We ran PET-OMat-S+D3(BJ) (machine-learned potential) on a sheet of GeP [C2/m, #12] (number of layers: 1) and found that its cleaving energy is 0.40 J/m².
We ran DFT (PBEsol) on rock-salt CaSe and found that its static dielectric constant ε0 is 12.0. Experiment gives CaSe (Fm-3m) a static permittivity of 7.8.